According to r2SCAN+rVV10, the band of the O-H stretch of weakly hydrogen-bonded OH bonded to Hf and Si (one mode per cell) at the reacting site after the step O-HfBr3* + NH3 → O-HfBr2(NH2)* + HBr (earlier: HfBr4 binds at O-H and loses Br as HBr) on (101)-oriented alpha-cristobalite SiO₂ with 4.9 Q3 Si-OH surface sites per nm² (simulation cell of 1.6 nm²) (remark: such values missed their lab check in r2SCAN+rVV10; the product may have lower forms) has an ω_harm of 3659 1/cm and an ω_harm (D in place of H) of 2664 1/cm.